DFT results

| formula | symmetry | system | theory | remark | result |
|---|---|---|---|---|---|
| Y$_3$Se$_2$S$_2$ | #12 | (001)-oriented surface, 20.4 Å thick film | WC | doubtful: it includes the strain energy of another functional's geometry | E$_{surf}$ 0.52 J/m2 |
| Ru$_2$Co$_2$NiAl$_5$ | - | (11$\bar{2}$0)-oriented slab, around 8 Å in thickness, indices relative to the ordered structure's axes, outermost Al exchanged for Ga | HISS | - | calculated band gap E$_g$ 0.00 eV |